Simulation summary

r²SCAN+rVV10 run on U3HgRb2Se8 (P1, No. 1) finished: volume magnetization μ_0M = 0.048 T
DFT (r2SCAN) run on Cu2Ti (I4/mmm, No. 139) finished: Ti 3d orbital occupancy per atom = 3.0, titanium 3d band centre (filled states only, Fermi level at zero) = -2.21 eV, Cu 3d orbital occupancy per atom = 9.7, copper 3d band centre (filled states only, Fermi level at zero) = -3.79 eV
r²SCAN+U run on MnTi3V2P6O24 (R3, No. 146) finished: C11 = 223 GPa, C12 = 101 GPa, C13 = 86.0 GPa, C33 = 176 GPa, C44 = 64.6 GPa, C14 = -0.4 GPa
DFT (r2SCAN) run on Rh4PdBe5 (P4/mmm) finished: electric field gradient V_zz at Pd = -2.00 ×10²¹ V/m², asymmetry parameter of the electric field gradient at Pd = 0.00, Pd quadrupolar coupling constant C_Q (absolute value) = 32.0 MHz, Pd NQR frequency ν_NQR (highest line) = 9.60 MHz
r²SCAN+rVV10 run on SnRb2S3 (C2/m, No. 12) finished: closest Sn–S contact distance = 2.34 Å, closest Rb–S contact distance = 3.22 Å
DFT (r2SCAN) run on ZnCoSc3 (Fmmm, No. 69) finished: Sc 3d projected DOS at the Fermi level (states/eV per Sc atom) = 0.66, Co 3d projected DOS at the Fermi level (states/eV per Co atom) = 0.24, Zn 3d projected DOS at the Fermi level (states/eV per Zn atom) = 0.011
DFT (r2SCAN) run on In2Ti (P4/mmm, No. 123) finished: total magnetic moment per atom = 0.40 μB per atom
DFT (r2SCAN) run on YPtCrO6 (P-31c) finished: Pt magnetic moment = -0.15 Bohr magnetons, Cr magnetic moment = 1.40 Bohr magnetons